Simulation summary

## Li2MnSnS4 [Pc, monoclinic]
HSE06 results
electronic part of the relative permittivity (ε_el): 4.41
refractive index: 2.10
Δn: 0.051
sub-bandgap reflectance: 0.126
electronic polarisability: 22.5 Å³ per formula unit

## Ag2BeSiTe4 [I-4, tetragonal], evaluated at temperature T = 300 K
r2SCAN+rVV10 results
50% thermal conductivity accumulation frequency: 25 cm-1
90% thermal conductivity accumulation frequency: 78 cm-1

## Rh2O3(II)-type diiron trioxide, evaluated at temperature T = 600 K
r2SCAN+U results
third-order force as a percentage of the second-order force for classical thermal displacements: 21
percentage contribution of four-phonon processes to the scattering of heat-carrying phonons: 8
Wigner coherence term as a percentage of total κ_L: 22

## dicopper tin trisulfide [Cmc2_1, orthorhombic]
r2SCAN results
rms vibrational amplitude of copper along a single axis at T = 298 K: 0.126 angstrom
rms vibrational amplitude of tin along a single axis at T = 298 K: 0.097 angstrom
rms vibrational amplitude of sulfur along a single axis at T = 298 K: 0.099 angstrom

## BaNb8O14 [Pbam, orthorhombic]
r2SCAN results
heat capacity per unit mass at constant volume and 298 K: 0.404 J g⁻¹ K⁻¹

## dehydrated K-natrolite (K2Al2Si3O10)
r2SCAN results
rms vibrational amplitude of potassium along a single axis at T = 298 K: 0.203 angstrom
rms vibrational amplitude of aluminum along a single axis at T = 298 K: 0.093 angstrom
rms vibrational amplitude of silicon along a single axis at T = 298 K: 0.091 angstrom
rms vibrational amplitude of oxygen along a single axis at T = 298 K: 0.124 angstrom

## K2CoSe2 [Ibam, orthorhombic]
r2SCAN+rVV10 results
mean vibrational wavenumber of the K sublattice: 114 cm-1
mean vibrational wavenumber of the Co sublattice: 167 cm-1
mean vibrational wavenumber of the Se sublattice: 121 cm-1

## TlNdS2 [R-3m, rhombohedral]
r2SCAN+rVV10 results
remark: without LO-TO splitting
highest Γ-point phonon frequency: 261 cm-1

## CaSnO2S [P4mm, tetragonal]
r2SCAN results
remark: signs depend on the cell's orientation
piezoelectric stress constant (e15): 0.02 C/m²
piezoelectric stress constant (e31): 0.10 C/m²
piezoelectric stress constant (e33): 0.95 C/m²

## La2N2S [C2/c]
r2SCAN results
most intense Raman peak: 1052 cm-1
integrated intensity of the strongest Raman line as a percentage of the total: 73
scattering efficiency of the strongest Raman line: 25000 ×10⁻⁹ per cm per sr
total Raman scattering efficiency: 35000 ×10⁻⁹ per cm per sr
⟨ε_∞⟩: 8.39

## Co(C2H8N2)(C2O4) [P-1, triclinic]
r2SCAN+rVV10 results
remark: without LO-TO splitting
highest Γ-point phonon frequency: 3466 cm-1

## Ba2ZrGeO6 [Fm-3m, cubic], valence-band holes
HSE06 with spin–orbit coupling results
peak thermoelectric power factor per relaxation time at 300 K: 36 ×10¹⁰ W/(m K² s)
peak thermoelectric power factor per relaxation time at 600 K: 66 ×10¹⁰ W/(m K² s)
peak thermoelectric power factor per relaxation time at 900 K: 81 ×10¹⁰ W/(m K² s)

## HfCuGe2 [P4/nmm]
PBEsol with spin–orbit coupling results
TCR at 300 K: 0.36 % per K
ρ(77 K): 3.3 μΩ-cm
resistivity of a 8 nm nanowire along the most favorable of the three axes at 300 K: 35 μΩ-cm
300 K current-weighted mean free path of conduction electrons: 7.2 nm
Drude scattering time τ at 300 K: 10 fs
Wiedemann–Franz estimate of κ_e at T = 300 K: 34 W/(m K)

## GeTe2F12 [Pnnm, orthorhombic]
r2SCAN+rVV10 results
u_rms(F) along a at 298 K: 0.170 angstrom
root-mean-square displacement of fluorine atoms along b at 298 K: 0.167 angstrom
rms displacement of F along c at 298 K: 0.170 angstrom

## Mg2GaVO6 [R3, rhombohedral], evaluated at temperature T = 300 K
r2SCAN results
phonon frequency below which 50% of the heat is carried for a grain size of 100 nm: 90 cm-1
phonon frequency below which 90% of the heat is carried for a grain size of 100 nm: 304 cm-1

## Ti2V4O9 [P-3c1, trigonal]
r2SCAN+U results
remark: without LO-TO splitting
highest Γ-point phonon frequency: 667 cm-1

## In(TeO3)Cl [P2_1/c, monoclinic], valence-band holes
r2SCAN with spin–orbit coupling results
thermoelectric power (TEP) at 600 K with doping of 1e+18 per cubic centimetre: 767 uV/K
thermoelectric power (TEP) at 600 K with doping of 1e+19 per cubic centimetre: 569 uV/K
thermoelectric power (TEP) at 600 K with doping of 1e+20 per cubic centimetre: 371 uV/K
thermoelectric power (TEP) at 600 K with doping of 1e+21 per cubic centimetre: 179 uV/K

## SrAg2RhF8 [P2/m, monoclinic]
r2SCAN results
phonon free energy at 50 K: 43 meV per atom
phonon free energy at 100 K: 39 meV per atom
phonon free energy at 200 K: 23 meV per atom
phonon free energy at 298 K: -2 meV per atom
phonon free energy at 600 K: -121 meV per atom
phonon free energy at 1000 K: -337 meV per atom

## Ba4In2Te2S5 [P4/mbm]
r2SCAN+rVV10 results
rms displacement of S along c at 298 K: 0.108 angstrom
r.m.s. amplitude of thermal vibration of S transverse to the c-axis at T = 298 K: 0.113 angstrom

## platinic sulfate [C2/m, monoclinic]
r2SCAN+rVV10 results
cohesive energy E_c including the spin-orbit interaction: 4.21 eV atom⁻¹

## NiAs-type magnesium telluride
HSE06 with spin–orbit coupling results
intrinsic thermopower at 600 K with a scattering rate proportional to the density of states: -871 uV/K
intrinsic thermopower at 900 K with a scattering rate proportional to the density of states: -643 uV/K

## NTP [R-3c, rhombohedral]
HSE06 results
electronic part of the relative permittivity (ε_el): 3.23
refractive index: 1.80
Δn: 0.011
sub-bandgap reflectance: 0.081
electronic polarisability: 23.3 Å³ per formula unit

## RhPSe [P2_13, cubic], CB electrons
HSE06 with spin–orbit coupling results
thermoelectric power (TEP) at 900 K with doping of 1e+18 per cubic centimetre: -841 uV/K
thermoelectric power (TEP) at 900 K with doping of 1e+19 per cubic centimetre: -643 uV/K
thermoelectric power (TEP) at 900 K with doping of 1e+20 per cubic centimetre: -445 uV/K
thermoelectric power (TEP) at 900 K with doping of 1e+21 per cubic centimetre: -250 uV/K

## cobalt borate phosphate [Cm, monoclinic]
HSE06 results
electronic part of the relative permittivity (ε_el): 3.16
refractive index: 1.78
Δn: 0.030
sub-bandgap reflectance: 0.078
electronic polarisability: 13.2 Å³ per formula unit